Calculated properties

α-cristobalite SiO2(101) with 2.4 OSiMe3 and 2.4 OH per nm², surface Si atom (bonded to O and 2 C, and to O of the adsorbate; 1.4 Å below the adsorbate-free surface's top heavy atom) beside reacted benzaldehyde (turned into C8H9O (with CH3 from the slab, on Si)), coverage 0.61 per nm² by r²SCAN+rVV10 (remark: one of several forms of this termination; other products may be lower) => length of the Si–O bond 1.65 Å, length of the Si–C bond 1.86 Å, Si(surface)-O(adsorbate) bond distance 1.64 Å